formula	space group	functional	volume per atom [Å^3/atom]
(O2)RuF5	No. 71	r2SCAN+rVV10	15
intermetallic In3SnBi	No. 12	r2SCAN+rVV10	28
Na2RhNpSe4 (sodium rhodium neptunium selenide)	No. 10	r2SCAN	23
intermetallic HfTa4Nb3	No. 123	r2SCAN	19
LiCaNpN3 (lithium calcium neptunium nitride)	No. 11	r2SCAN	14
Na3LiRuO5 (sodium lithium ruthenium oxide)	No. 2	r2SCAN	11
Ba2IrAuC (barium iridium gold carbide)	No. 123	r2SCAN	26
Li3Sr2MoO6 (lithium strontium molybdenum oxide)	No. 12	r2SCAN+U	13